DFT results

1. PbZnO2 in P4mm: r2SCAN+rVV10 ΔH_f -1.27 eV atom⁻¹
2. TaCoNi2 in I-4m2, (100) surface, 3.6 Å film: GGA-PBEsol E_surf 3.01 J/m^2
3. IrPZr in No. 189, (10-10)-oriented surface, film thickness 5.5 Å: HSE calculated electronic band gap 0.00 eV
4. Ag2AsSe3 in No. 44, (010)-oriented surface, film thickness 6.0 Å: GGA-PBEsol E_surf 0.25 J/m^2
5. O3PdSr2 in No. 71, (010)-oriented surface, film thickness 8.0 Å: revTPSS valence band maximum below the vacuum level 3.21 eV
6. Ba3I2Si in No. 70, (010)-oriented surface, film thickness 6.9 Å: PET-OMAD-S (machine-learned potential) E_surf 0.23 J/m^2
7. Ge3PO4F3 in P1: LDA calculated width of the largest electronic gap close to E_F 4.149 eV, calculated E_gap (HOMO-LUMO) 4.149 eV
8. Ca2Ga3Ir4Zn in No. 115, neutral v_Ga (4-fold site), 30 atoms per supercell: r²SCAN DOS near E_F (about ±0.4 eV) 0.523 states/eV per atom